At the WC level, cubic Cr<sub>3</sub>Ge in #225 (remark: doubtful) shows a total magnetic moment per atom of 0.5 Bohr magnetons per atom.
According to SevenNet-l3i5 (machine-learned potential), tetragonal Cd<sub>4</sub>MgSTe<sub>4</sub> in #119 (remark: without LO-TO splitting) has a highest-frequency Γ mode without LO–TO splitting of 240 cm-1.